Simulation summary

LaPbSbO6(11-20) surface (space group No. 149), 10.9 Å slab
functional: HSE
calculated energy band gap: 3.25 eV

AuCu2Sn3 (space group P-3m1), (10-10) surface, 10.9 Å film
functional: HSE
calculated energy band gap: 0.00 eV

Mg4La2PtCu intermetallic (space group No. 38)
functional: HSE
calculated energy band gap: 0.00 eV

MnBiS2Br (space group C2/m), (100) surface, 6.2 Å film
functional: HISS
remark: not the ground state
calculated energy band gap: 1.60 eV

Ti8In (space group I4/mmm), (001) surface, 7.8 Å film
functional: HISS
calculated energy band gap: 0.00 eV

Ti3TaRu2 intermetallic (space group No. 123), (110) surface, 4.3 Å slab
functional: HSE
calculated energy band gap: 0.00 eV

Co2Pt3 intermetallic (space group No. 139)
functional: HSE
calculated energy band gap: 0.00 eV

barium lead oxide (BaPbO2) (space group No. 26)
functional: DSH
calculated energy band gap: 2.89 eV

Zr4SeS7 (space group No. 160)
functional: evGW0@r2SCAN
calculated energy band gap: 1.31 eV

Mg2Sc2Zr (space group I4/mmm)
functional: HSE
calculated energy band gap: 0.00 eV

Ca3Pd2Au intermetallic, (110)-oriented slab, thickness ≈ 7 Å, Ag substituted for the outermost Au
functional: GGA-PBEsol
calculated energy band gap: 0.00 eV

Ti3PdNi2 intermetallic (space group No. 123)
functional: HSE
calculated energy band gap: 0.00 eV

zirconium nickel antimonide (Zr2Ni2Sb) (space group No. 127)
functional: HSEsol
calculated energy band gap: 0.00 eV

GaAl5As4Sb2 (space group No. 8)
functional: HSE
calculated energy band gap: 0.40 eV

BaSr2Mg2In2 intermetallic (space group No. 166), (11-20) surface, 5.2 Å slab
functional: GGA-PBEsol
calculated energy band gap: 0.00 eV

Fe (iron) (space group No. 191)
functional: GGA-PBEsol
remark: doubtful
calculated energy band gap: 0.00 eV
observed: Fe (Im-3m): band gap 0 eV (a metal, no gap)

GeSb2Se2Te2(10-11) surface (space group No. 166), 3.5 Å slab
functional: GGA-PBEsol
calculated energy band gap: 0.00 eV

Au8InSn2 intermetallic (space group No. 12), (001) surface, 12.9 Å slab
functional: HSE
calculated energy band gap: 0.00 eV

HfSTe (space group No. 10), freestanding sheet, thickness 1 layer
functional: rVV10
calculated energy band gap: 0.00 eV

Sc2Ru3Al intermetallic (space group No. 65), (100) surface, 10.8 Å slab
functional: MS-B86bl
calculated energy band gap: 0.00 eV

KCuTe, (11-20) film, about 11 Å thick (on the ordered crystal's own axes), with Na for the outermost K
functional: HSE
calculated energy band gap: 2.14 eV

Pt2Au3Ag2 intermetallic (space group No. 12), (001) surface, 17.0 Å slab
functional: HSE
calculated energy band gap: 0.00 eV

ZrPt6Zn5 intermetallic (space group No. 65), (010) surface, 18.0 Å slab
functional: HISS
calculated energy band gap: 0.00 eV

LiTl2GaF6 (space group P-3m1), (11-20) surface, 11.7 Å film
functional: HSE
calculated energy band gap: 6.07 eV

Sr2Au intermetallic (space group No. 58), (001) surface, 9.0 Å slab
functional: HSE
calculated energy band gap: 0.00 eV

TaNb2VC2 (space group P3m1), (11-20) surface, 7.7 Å film
functional: HISS+SOC
calculated energy band gap: 0.00 eV

zinc-blende boron arsenide(110) surface, 16.9 Å slab
functional: HSE06@PBE
calculated energy band gap: 1.06 eV
observed: BAs (cubic, F-43m): band gap 2.1 eV (single crystal, (110) face, approximate, interior of cleaved surface, p-type, possible tip-induced band bending, scanning tunnelling spectroscopy)

Ti4WRu3 intermetallic (space group No. 123), (110) surface, 8.6 Å slab
functional: r²SCAN
calculated energy band gap: 0.00 eV

Ge5Si3C2(100) surface (space group No. 44), 3.6 Å slab
functional: HSE
calculated energy band gap: 0.00 eV

CaAg2TeSe4 (space group Imma), (110) surface, 8.5 Å film
functional: r2SCAN+rVV10
calculated energy band gap: 0.20 eV

barium manganese ruthenium phosphide (BaMnRuP2) (space group No. 119), (100) surface, 3.9 Å slab
functional: WC
calculated energy band gap: 0.00 eV

Cu2HPS4 (space group No. 1)
functional: DD-r2SCANH
calculated energy band gap: 2.36 eV